[r2SCAN+rVV10] amorphous Hf55Ti30Y15 oxide (remark: a learned potential made the glass): harmonic heat capacity at 100 K = 0.141 J/g·K, harmonic heat capacity at 150 K = 0.215 J/g·K, harmonic heat capacity at 200 K = 0.274 J/g·K, harmonic heat capacity at 250 K = 0.318 J/g·K, harmonic heat capacity at room temperature = 0.350 J/g·K, harmonic heat capacity at 400 K = 0.391 J/g·K
[r²SCAN] amorphous Fe73Si17Nb10 (remark: a learned potential made the glass): harmonic heat capacity at 100 K = 0.233 J/g·K, harmonic heat capacity at 150 K = 0.321 J/g·K, harmonic heat capacity at 200 K = 0.369 J/g·K, harmonic heat capacity at 250 K = 0.396 J/g·K, harmonic heat capacity at room temperature = 0.412 J/g·K, harmonic heat capacity at 400 K = 0.430 J/g·K
[r2SCAN+rVV10] amorphous Hf51Sr34La15 oxide (remark: a learned potential made the glass): harmonic heat capacity at 100 K = 0.150 J/g·K, harmonic heat capacity at 150 K = 0.211 J/g·K, harmonic heat capacity at 200 K = 0.256 J/g·K, harmonic heat capacity at 250 K = 0.288 J/g·K, harmonic heat capacity at room temperature = 0.311 J/g·K, harmonic heat capacity at 400 K = 0.339 J/g·K
[r2SCAN+rVV10] amorphous Si45H39C16 at 2.186 g/cm³ (remark: a learned potential made the glass; the alloy has partly unmixed): harmonic heat capacity at 500 K = 1.14 J/g·K, harmonic heat capacity at 600 K = 1.22 J/g·K
[r2SCAN+rVV10] melt-quenched amorphous germanium-antimony-tellurium (49 at.% Ge, 19 at.% Sb and 32 at.% Te) (remark: a learned potential made the glass): harmonic heat capacity at 500 K = 0.247 J/g·K, harmonic heat capacity at 600 K = 0.248 J/g·K
[r2SCAN+rVV10] melt-quenched amorphous germanium-antimony-selenium (13 at.% Ge, 7 at.% Sb and 80 at.% Se) (remark: a learned potential made the glass): harmonic heat capacity at 500 K = 0.302 J/g·K, harmonic heat capacity at 600 K = 0.303 J/g·K
[r2SCAN+rVV10] amorphous Lu37Hf34Ti29 oxide (remark: a learned potential made the glass): harmonic heat capacity at 100 K = 0.136 J/g·K, harmonic heat capacity at 150 K = 0.201 J/g·K, harmonic heat capacity at 200 K = 0.252 J/g·K, harmonic heat capacity at 250 K = 0.290 J/g·K, harmonic heat capacity at room temperature = 0.318 J/g·K, harmonic heat capacity at 400 K = 0.353 J/g·K
[r²SCAN] melt-quenched amorphous iron-boron-phosphorus (56 at.% Fe, 22 at.% B and 22 at.% P) (remark: a learned potential made the glass): harmonic heat capacity at 100 K = 0.241 J/g·K, harmonic heat capacity at 150 K = 0.356 J/g·K, harmonic heat capacity at 200 K = 0.431 J/g·K, harmonic heat capacity at 250 K = 0.480 J/g·K, harmonic heat capacity at room temperature = 0.513 J/g·K, harmonic heat capacity at 400 K = 0.552 J/g·K
[r2SCAN+rVV10] amorphous Ge44Sb20Te30Se6 (remark: a learned potential made the glass): harmonic heat capacity at 100 K = 0.189 J/g·K, harmonic heat capacity at 150 K = 0.218 J/g·K, harmonic heat capacity at 200 K = 0.231 J/g·K, harmonic heat capacity at 250 K = 0.238 J/g·K, harmonic heat capacity at room temperature = 0.242 J/g·K, harmonic heat capacity at 400 K = 0.246 J/g·K
[r²SCAN] amorphous tantalum-titanium-boron (49 at.% Ta, 34 at.% Ti and 17 at.% B) (remark: a learned potential made the glass): harmonic heat capacity at 100 K = 0.132 J/g·K, harmonic heat capacity at 150 K = 0.167 J/g·K, harmonic heat capacity at 200 K = 0.187 J/g·K, harmonic heat capacity at 250 K = 0.200 J/g·K, harmonic heat capacity at room temperature = 0.208 J/g·K, harmonic heat capacity at 400 K = 0.218 J/g·K
[r2SCAN+rVV10] melt-quenched amorphous Zr28.3La7.5O57.2N7.1 (remark: a learned potential made the glass): harmonic heat capacity at 500 K = 0.487 J/g·K, harmonic heat capacity at 600 K = 0.502 J/g·K
[r2SCAN+rVV10] melt-quenched amorphous arsenic-antimony-selenium (14 at.% As, 22 at.% Sb and 64 at.% Se) (remark: a learned potential made the glass): harmonic heat capacity at 100 K = 0.211 J/g·K, harmonic heat capacity at 150 K = 0.245 J/g·K, harmonic heat capacity at 200 K = 0.260 J/g·K, harmonic heat capacity at 250 K = 0.268 J/g·K, harmonic heat capacity at room temperature = 0.273 J/g·K, harmonic heat capacity at 400 K = 0.278 J/g·K
[r2SCAN+rVV10] melt-quenched amorphous Si19.9Y9.4Zr5.6O65.1 (remark: a learned potential made the glass): harmonic heat capacity at 100 K = 0.220 J/g·K, harmonic heat capacity at 150 K = 0.338 J/g·K, harmonic heat capacity at 200 K = 0.431 J/g·K, harmonic heat capacity at 250 K = 0.504 J/g·K, harmonic heat capacity at room temperature = 0.563 J/g·K, harmonic heat capacity at 400 K = 0.648 J/g·K
[r²SCAN] amorphous iron-cobalt-boron (68 at.% Fe, 11 at.% Co and 21 at.% B) (remark: a learned potential made the glass): harmonic heat capacity at 100 K = 0.228 J/g·K, harmonic heat capacity at 150 K = 0.329 J/g·K, harmonic heat capacity at 200 K = 0.391 J/g·K, harmonic heat capacity at 250 K = 0.430 J/g·K, harmonic heat capacity at room temperature = 0.456 J/g·K, harmonic heat capacity at 400 K = 0.486 J/g·K
[r2SCAN+rVV10] melt-quenched amorphous Hf18.4Si8.3Al8O65.3 (remark: a learned potential made the glass): harmonic heat capacity at 500 K = 0.446 J/g·K, harmonic heat capacity at 600 K = 0.466 J/g·K
[r2SCAN+rVV10] melt-quenched amorphous germanium-antimony-tellurium (8 at.% Ge, 9 at.% Sb and 83 at.% Te) (remark: a learned potential made the glass): harmonic heat capacity at 100 K = 0.171 J/g·K, harmonic heat capacity at 150 K = 0.187 J/g·K, harmonic heat capacity at 200 K = 0.194 J/g·K, harmonic heat capacity at 250 K = 0.197 J/g·K, harmonic heat capacity at room temperature = 0.199 J/g·K, harmonic heat capacity at 400 K = 0.201 J/g·K